Formula & Symmetry & System & Theory & Remark & Hole conductivity effective mass (directional harmonic mean) [m₀] \\
\hline
NaSbTe2 & R-3m & +3.6% uniaxial strain along [0001], other dimensions held & PBE+D3(BJ) & doubtful & 0.549 \\